Task: estimate the WC result for In₂Sn₇ [P3̄1m, No. 162].
Answer: calculated band gap 0.00 eV

Task: estimate the rMS-RPBEl result for SnCd₂HgS₄ [I4̄2m, No. 121].
Answer: calculated band gap 1.36 eV

Task: estimate the GGA-PBEsol result for CoPd2NiGe8 [C2].
Answer: calculated band gap 0.00 eV

Task: estimate the r2SCAN+rVV10 result for CuAg2Sn4 [C2/m].
Answer: calculated band gap 0.00 eV

Q: What does r2SCAN0 give for ordered Si₀.₇₅Ge₀.₂₅C [Amm2, No. 38] (at p = 12 GPa)?
A: The calculated band gap is 3.75 eV.

Task: estimate the QSGW result for TlGaF₆ [R3̄, No. 148] (under biaxial strain of -1.5% in the (0001) plane).
Answer: calculated band gap 8.27 eV

Q: What does r²SCAN give for Ge₅Si₄C [Imm2, No. 44] (at p = 5 GPa)?
A: The calculated band gap is 0.00 eV.

Q: What does DD-r2SCANH give for CH3GeNO [Pnma] (at 4 GPa)?
A: The calculated band gap is 8.19 eV.

Q: What does GW (G0W0 from HSE06) give for GeH₄ [P2₁2₁2₁, No. 19]?
A: The calculated band gap is 9.45 eV.

Task: estimate the HSE result for IrHgTe4 [P2/m].
Answer: calculated band gap 0.00 eV

Task: estimate the HSE result for SrMnSn [P4/nmm] (at 1.5 GPa).
Answer: calculated band gap 0.21 eV

Task: estimate the HSEsol result for GeTiO₃ [P4mm, No. 99].
Answer: calculated band gap 2.77 eV